DFT results

Crystal, Symmetry, Case, Functional, Remark, Surface energy [J/m²]
barium zinc antimonide BaZn2Sb2, "P-3m1, #164", "(10-11)-oriented surface, d_slab = 10.5 Å", HSE06, doubtful: it includes the strain energy of another functional's geometry, 0.26